Calculated properties

formula  symmetry  system  method  result  lab value
LaNiCuGa  R3m  -  r²SCAN+rVV10  density of states within about 0.2 eV of the Fermi energy 0.673 states/eV per atom; average electron speed at the Fermi level 4.022 10⁵ m/s  -
PtMn  Pm-3m  on the lattice of NiMn  r²SCAN  density of states within about 0.2 eV of the Fermi energy 0.494 states/eV per atom; average electron speed at the Fermi level 6.500 10⁵ m/s; near-EF spin polarization -47.16 %; largest local spin magnetic moment μ_spin 3.929 Bohr magnetons  unstrained PtMn (P4/mmm): ordered moment 4.3 μB (for Mn, neutron diffraction)